Within hybrid DFT (HSE06), an interfacial N dangling bond backed by two Ga and one Al, with H added, in Si$_3$N$_4$ on the polar faces of Al$_{0.25}$Ga$_{0.75}$N (1.1 Å deep in Al$_{0.25}$Ga$_{0.75}$N, interface 2, N-face (000$\bar{1}$) Al$_{0.25}$Ga$_{0.75}$N/Si$_3$N$_4$) (remark: one site in one model; a lower structure may be missing; not checked against measurements) is found to have an energy gained by binding H, relative to interstitial H 5.8 Å into Al$_{0.25}$Ga$_{0.75}$N, for E$_F$ at the Al$_{0.25}$Ga$_{0.75}$N valence-band edge of 0.85 eV, an E$_{bind}$(H) w.r.t. H_i 5.8 Å into Al$_{0.25}$Ga$_{0.75}$N, positive if bound, E$_F$ = E$_{midgap}$ of Al$_{0.25}$Ga$_{0.75}$N of 2.43 eV and a binding energy (positive if bound) relative to interstitial H 5.8 Å into the Al$_{0.25}$Ga$_{0.75}$N, Fermi level at the CBM of Al$_{0.25}$Ga$_{0.75}$N of 1.50 eV.